Ga2 Li1 Rb1 S4 in I-4, +1% biaxial strain in the (100) plane / PET-OMAD-S (machine-learned potential) / lowest optical phonon at the zone centre (negative if imaginary): 57.96 cm⁻¹
Y2GeO5 in Cmc21, +2% biaxial strain in the (001) plane / HSE06 / calculated band gap: 3.86 eV
C3 Ta4 Ti2 in P3m1 / PET-OMAD-S (machine-learned potential) / elastic constant C44: 76.72 GPa / Poisson's ratio (Hill average): 0.280 / longitudinal speed of sound in a polycrystal: 5.285 km/s / transverse speed of sound in a polycrystal: 2.921 km/s / elastic Debye temperature: 408.8 K
BaGa2 in Fd-3m / SevenNet-0 (machine-learned potential) / longitudinal speed of sound in a polycrystal: 2.820 km/s / transverse speed of sound in a polycrystal: 1.282 km/s / elastic Debye temperature: 144.7 K